crystal & symmetry & theory & largest effective transverse piezoelectric coefficient of a clamped film [C m⁻²] & maximum harvesting FOM (e31,f)²/(ε_0ε_r) [GPa] \\
\hline
Ca2CrO3(PO4) & Cm, monoclinic & r²SCAN+U and HSE06 & 1.08 & 11.4 \\
low-temperature La2WO6 & - & r²SCAN & 0.60 & 1.1 \\
Lu(CH3ON)2(HCO2)3 & C2, monoclinic & r²SCAN & 0.18 & 0.6 \\
Sr3Sc4O9 & R3 & r²SCAN & 0.72 & 1.8 \\